DFT results

yttrium iridium silicide (Y2IrSi3) in Fmmm by DFT-r2SCAN -> interband part of Im ε(ω) at a photon energy of 0.5 eV 34, interband part of Im ε(ω) at a photon energy of 0.75 eV 25, interband part of Im ε(ω) at a photon energy of 1 eV 19, interband part of Im ε(ω) at a photon energy of 1.25 eV 15, interband part of Im ε(ω) at a photon energy of 1.5 eV 16, interband part of Im ε(ω) at a photon energy of 2 eV 16